Calculated properties

Compound, Symmetry, Case, Functional, Remark, Result
NaAgMgSnO4, P21/c, (201) surface, r²SCAN+rVV10, -, γ_surf 1.2 J/m2
In2Pd, Fm-3m, -, DFT-r2SCAN, -, shear modulus of elasticity 27 GPa; Young's modulus 73 GPa
Al2P4Sr3, C2/c, -, DFT-HSE06, -, computed direct band gap 1.97 eV; computed band gap with SOC 1.97 eV
LaMg2O6Ta, P42/n, -, DFT-r2SCAN, without LO-TO splitting, top zone-centre optical mode 761 cm-1